hybrid DFT (HSE06) run on SrVOF5 (Pbcm) finished: theoretical electronic band gap = 5.13 eV
hybrid DFT (HSE06) run on Li2MgPt2Si2 (#166) finished: theoretical electronic band gap = 0.00 eV
hybrid DFT (HSE06) run on RuAsSe (#4) finished: theoretical electronic band gap = 1.69 eV
DFT (r2SCAN) run on BaPd2Au (R-3m) finished: theoretical electronic band gap = 0.00 eV